DFT results

Task: estimate the DFT-PBEsol result for Sr-doped m-HfO2 (P21/c), 9.38 cat% Sr, with 4.69% compensating O vacancies (stress-free, one quasi-random Hf29Sr3O61 cell) (remark: not checked against measurements).
Answer: shortest edge of the pseudocubic cell 5.156 Å, middle edge of the pseudocubic cell 5.187 Å and longest edge of the pseudocubic cell 5.320 Å

Task: estimate the DFT-r2SCAN result for Ni in an interstitial position in wurtzite GaN (net spin 2 μB at charge +2 and 1 μB at charge +1) (remark: this method missed its lab check).
Answer: transition level above valence band (+2/+1) 0.74 eV and transition level below conduction band (+2/+1) 1.62 eV